| Formula | Symmetry | Theory | Remark | E_form [eV per atom] | lab value |
|---|---|---|---|---|---|
| ScPt2Zn2Ga2 | R-3m | PET-MAD-S 1.6 (machine-learned potential) | - | -0.8 | - |
| Fe2BiNbO6 | R3 | rVV10 | - | -1.7 | - |
| Zr3VIn2C2 | P3m1 | LDA | doubtful: it includes the strain energy of another functional's geometry | -0.6 | - |
| Mn3W3Si2 | R32 | r2SCAN | doubtful: a missing or small moment may come from starting with too little spin, or none | 0.0 | - |
| GaAsO4 | I-4 | PBEsol | - | -1.5 | GaAsO4 (P3121): formation enthalpy -240.6 kcal/mol (298 K) |
| CaSiP2 | I-42d | r2SCAN | - | -0.8 | - |
| Zr2Pt2PbSi | R3m | LDA | doubtful: it includes the strain energy of another functional's geometry | -0.9 | - |
| Hg2Zn3S3Te2 | R3m | PBEsol | - | -0.4 | - |